Computed values

When the reaction C6H11O* + H* → C6H12O at a full inhibitor layer of 3-hexyne (bound by hexyne + H* → C6H11*; 2.8 per nm²) on Cu2O(100) with 5.6 bridging OH per nm² (a model of copper's native oxide) (1.43 nm² cell) is calculated with rev-vdW-DF2//r2SCAN+rVV10 (remark: r2SCAN+rVV10 missed its lab check on layers' densities and losses), the activation barrier is 1.42 eV, the reaction energy (to the adsorbed products) is 1.40 eV, the reaction energy (to the separated products) is 2.62 eV and the desorption energy of the gaseous product is 1.22 eV.